Simulation summary

Within mBEEF, IrLa₆O₁₂ in No. 148 (under biaxial strain of +3% in the (0001) plane) is found to have a magnetization M of 0.16 Bohr magnetons per atom. Within HISS, HfSn₃SSe₇ in No. 8 (+1% axial strain along [010] at fixed cross-section) is found to have a calculated band gap of 0.79 eV. Ga₂TeSe₄ in No. 87 (+2% axial strain along [001] at fixed cross-section) was studied in GLLB-SC, where its reciprocal of the direction-averaged inverse hole effective mass equals 1.466 m₀. YAgRb₂F₆ in No. 225 was studied in HSE06, where its absorption edge at α = 10 μm⁻¹ equals 8.272 eV, its power reflection coefficient at 589 nm equals 3.162 %, its real part of the complex refractive index at 589 nm equals 1.433, its imaginary refractive index (589 nm) equals 0.000, its real part of the complex refractive index at 193 nm equals 1.530 and its imaginary refractive index (193 nm) equals 0.021. Within HSE06, BiZnAsO₅ in No. 2 is found to have an E_form of -1.40 eV per atom. Within PBEsol, In₃Ag₄ in No. 107 is found to have a V/N of 19.7 Å³ per atom. Within PBEsol, C₁₀H₃₄N₄Rb₂O₂₂P₄ in No. 2 (remark: doubtful) is found to have an electron effective mass of 7.64 m₀. Within r2SCAN, ordered MgS₀.₅Se₀.₂₅Te₀.₂₅ in No. 115 is found to have a reciprocal of the direction-averaged inverse hole effective mass of 0.690 m₀, a Hill shear modulus of 17.97 GPa, a Hill-averaged Young's modulus of 48.26 GPa, a C11 of 82.99 GPa and a C12 of 28.72 GPa.